Calculated properties

* Hf4NbMoC6 (C2/m): GGA-PBEsol (remark: without LO-TO splitting) top zone-centre optical mode 696 cm-1
* Sr2CrNbO6 (C2/m), +3% uniaxial strain along [010], other dimensions held: PBEsol+DMFT (remark: not the ground state) largest paramagnetic-state d-shell local moment at long times 2.895 μB, largest instantaneous d-shell magnetic moment 3.051 μB